Calculated properties

- WAl12 (space group Im-3, No. 204), Li_Al center, 1-in-48 replacement: HSE06 substitution energy 0.59 eV
- Fr2BeSe2 (space group Ibam, No. 72), Al_Be center, 1-in-6 replacement: HSE06 (remark: doubtful: it includes the strain energy of another functional's geometry) substitution energy 0.87 eV
- BaMgZn2Al2 (space group P-3m1, No. 164), Ga_Zn center, 1-in-8 replacement: r2SCAN+SOC (remark: doubtful: it includes the strain energy of another functional's geometry) substitution energy -0.24 eV
- HfSnTe4 (space group P3m1, No. 156), I_Te center (site 3 of 4), 1-in-16 replacement: LDA substitution energy -0.71 eV